DFT results

[PET-OMAD-S+D3(BJ) (machine-learned potential)] zinc blende ZnS, (110) surface, 9.6-Å-thick slab: surface energy γ = 0.80 J/m2